hexagonal TaN (space group P-62m), Oᵢ center, most stable site, O next to 4 Ta and 6 N by r²SCAN (remark: rough, from a coarse k-mesh) -> relaxation volume 5.4 Å³
methylated a-SiO₂ representing SiOCH, with surface densities of 2.8 nm⁻² for Si-CH₃ and 1.4 nm⁻² for OH, (tert-butyl)phosphine adsorbed, 1.45 nm² cell by optB88-vdW//r2SCAN+rVV10 (remark: not checked against measurements; one patch of a glass that a learned potential made; the slab may have a lower form) -> molecular adsorption energy (negative if bound) -0.82 eV
clean (110) surface of copper, etch step CCl4(g) → CCl2 (on 2 Cu) + 2 Cl (each on 2 Cu), where the CCl2 is held only through its Cl, with no bond from its C to the surface (CCl4 breaking its C-Cl bond), 1.08 nm² cell by r2SCAN+rVV10 (remark: not checked against measurements; no saddle was found) -> activation barrier (from the start of the path) 0.00 eV
amorphous In-Zn mixed oxide with a molar In-to-Zn ratio of 1:2, H atom (of a hydroxyl; nearest O at 1.007 and 1.55 Å; its O has Zn at 1.90 Å (which has 4 O), Zn at 2.05 Å (4 O)) at interstitial H (charge -1; as a hydroxyl; nearest metals Zn at 2.3 Å, Zn at 2.4 Å, Zn at 2.5 Å, In at 2.8 Å and Zn at 3.0 Å) by HSE06 on r2SCAN geometries (remark: such values missed their lab check, which had only other elements; a learned potential made the glass; metals trap two of the electrons, and in HSE06 such forms are almost never as stable as charge +1) -> quadrupole coupling C_Q of ²H 0.174 MHz, field-gradient asymmetry η 0.09